Simulation summary

When an O atom (bonded to 1 In, 1 Ga and 1 Zn at 1.85 to 2.12 Å) in amorphous InGaZnO4 of low density (5.24 g/cm³) (defect-free, quenched sample 5) is calculated with LAK on r2SCAN geometries (remark: such values missed their lab check; a learned potential made the glass), the quadrupole coupling C_Q of ¹⁷O is 5.23 MHz.